{"compound": "Si(100)-(2×1), with one H on each dimer atom", "system": "surface Si atom (bonded to 3 Si, and to O of the adsorbate; level with the adsorbate-free surface's top heavy atom) beside reacted trifluoroacetylacetone (enol) (turned into C5H6F3O2 (with H from the slab, on Si)), coverage 0.85 per nm²", "method": "r2SCAN+rVV10", "remark": "other products may be lower", "lower end of the Si–Si bond-length range [angstrom]": 2.34, "maximum Si–Si bond length [angstrom]": 2.42, "d(Si–O_ads) [angstrom]": 1.68}